[HSE06] Cd15MnAs32 (I222): lattice parameter along the a axis = 11.37 angstrom, cell length b = 11.40 angstrom, c-axis length = 18.78 angstrom